DFT results

Crystal; Symmetry; Method; Result
Ti2VMnOs4; I4/mmm; r2SCAN; "shear modulus G 150 GPa; E 379 GPa"
Tl4CdF6; I4/mmm; HSEsol; "calculated minimum direct band gap 4.07 eV; ρ_calc 8.01 g/cm3; formation energy with respect to competing phases 22 meV atom⁻¹"
Fe2GeSe5; C2; BEEF-vdW; volume 26.6 Å3/atom
Si2H4O(OH)Cl; P1; r2SCAN+D4; "ρ_calc 1.50 g/cm3; formation energy with respect to competing phases 121 meV atom⁻¹"
ZrF3; P63/mcm; r2SCAN+rVV10; volume 14.3 Å3/atom
BaFe2Se4; I4/m; r2SCAN+rVV10; "ρ_calc 5.31 g/cm3; formation energy with respect to competing phases -59 meV atom⁻¹; cohesion energy 4.28 eV/atom"
NaC7; P2/m; r2SCAN+rVV10; volume 10.5 Å3/atom
KAgSe; Pnma; r2SCAN+rVV10; bulk modulus 42 GPa